Calculated properties

Q: What does PET-MAD give for Sc2AsS (space group R-3m) (temperature: 1800)?
A: The difference between the highest and lowest coefficients of linear thermal expansion along the lattice axes over 300–1800 K, from molecular dynamics with a universal machine-learning interatomic potential is 0.6 ppm/K.